Calculated properties

- solid Ti(C5H5)2(OMe)Cl, molecular crystal, space group Pbca, 8 formula units per primitive cell: rev-vdW-DF2 mean Ti-Cl bond length 2.422 Å, mean Ti-O bond length 1.850 Å, mean Ti-C bond length 2.411 Å, shortest Cl···H contact between neighbouring molecules 2.70 Å, shortest C···H contact between neighbouring molecules 2.67 Å, min. intermol. C-C dist. 3.26 Å